Crystal, Symmetry, System, Theory, Remark, Result
Fe2NiSi, Fm-3m, (211) surface, r²SCAN, -, vacuum work function 4.50 eV
Ir2Se4Zn, Fd-3m, temperature: 300, r²SCAN, -, lattice thermal conductivity κL in the c direction at 300 K from the phonon BTE with the r2SCAN functional 17.03 W/m·K
Ge5Si, C2221, -, r²SCANh, -, calculated energy gap 1.22 eV
silicon sesquitelluride (Si2Te3), P63/mmc, -, "r²SCAN, for the best-conducting or the mean polarisation", above a zero of ε1 at 0.98 eV that is too damped to count, lowest plasmon energy ħω_p (highest-conductivity or averaged polarization) 17.67 eV
La3N3Ni2, I4/mmm, -, r²SCAN, -, formation energy -1.12 eV atom⁻¹
vanadium(II) oxide (VO), C2/m, -, "r²SCAN+DMFT at 600 K with no U on the anions, paramagnetic, from the conductivity under 0.5 eV", -, plasma energy ħω_p from σ1(ω) below 0.5 eV in dynamical mean-field theory 3.02 eV
B19 IrMo, Pmma, -, r²SCAN, -, ρ_calc 16.24 g/cm^3; E_hull (compound itself excluded from the hull) -70 meV per atom; cohesive energy 6.70 eV atom⁻¹; N(EF) 0.65 per eV per atom
O4SnZr, P2/c, -, r²SCAN, -, "lattice contribution to the thermal conductivity along a at 300 K (Boltzmann transport, r2SCAN functional) 14.30 W/m·K; κL along b at 300 K (r2SCAN, phonon BTE) 10.29 W/m·K; lattice thermal conductivity κL in the c direction at 300 K from the phonon BTE with the r2SCAN functional 13.80 W/m·K; phonon mean free path at which the normalized cumulative κL reaches 0.5 (BTE with r2SCAN, T = 300 K) 50.3 nm; r2SCAN-BTE orientationally averaged lattice thermal conductivity at 300 K in the isotopically pure limit 13.00 W/m·K; relative weight of four-phonon processes in the scattering of heat-conducting phonons at 300 K (r2SCAN Boltzmann transport) 2.7 %"
Ir2SbSn, Pmc21, -, r²SCAN, -, shear elastic modulus 63 GPa; E 166 GPa
Ga2Ge3La3Li2O5, R-3m, -, r²SCAN, -, calculated energy gap 0.00 eV
GePbTe2(12-32), R3m, -, r²SCAN+rVV10, -, surface energy 0.41 J/m^2
AlHfTe3, R-3, -, HSE06+D3, -, V/N 28.7 A^3/atom
Bi2MnO6Ti(010), Pm, -, r²SCAN+U, -, surface energy 0.96 J/m^2
F6HfHg, R-3, -, r²SCAN, -, calculated minimum direct band gap 4.76 eV
Zr3B4N, R-3m, -, GGA-PBEsol, -, V/N 10.5 A^3/atom
BeCo2O4, P63mc, -, r²SCAN+U+rVV10, -, formation energy -1.73 eV atom⁻¹
Cs2F6FeK double perovskite(100), -, -, r²SCAN, -, surface energy 0.39 J/m^2
B-V2O5, C2/c, -, "Meep, on r²SCAN+U with the gap of HSE06", -, extinction ratio of the wire grid at 248 nm 43.4 dB; wire-grid transmission for the passed polarisation at 248 nm 41 %
ordered Hf2.5Zr0.5N2, C2/m, -, "r²SCAN, for the best-conducting or the mean polarisation", above a zero of ε1 at 1.47 eV that is too damped to count, lowest plasmon energy ħω_p (highest-conductivity or averaged polarization) 17.82 eV
Sc3O2S2, R-3m, -, a calculation of the electrons' pair interaction (RPA screening on LDA's bands), -, Fermi-surface-averaged screened Coulomb interaction μ 0.38
AsRuSb, Pmn21, -, r²SCAN+rVV10, -, V/N 18.9 A^3/atom
Os3PtSb12Sr, R-3, temperature: 300, Boltzmann equation in PBEsol, -, "directionally averaged lattice thermal conductivity κl at 300 K from the phonon BTE with PBEsol force constants 4.60 W/m·K; phonon thermal conductivity κph in the direction where it is lowest, from the Boltzmann equation with the PBEsol functional at 300 K 4.39 W/m·K; ratio of κph in the most conductive direction to that in the least conductive (300 K, Boltzmann equation, PBEsol) 1.14; average fractional linewidth Γ/ω at T = 300 K from the phonon BTE with PBEsol force constants 0.67 %; κC/(κP + κC) at T = 300 K (PBEsol phonon BTE) 3.45 %"
Be2C2Ta, P-3m1, -, r²SCAN, -, total magnetic moment per atom 0.00 μ_B/atom
KNa2PO4, Pmn21, -, r²SCAN, -, calculated energy gap 4.89 eV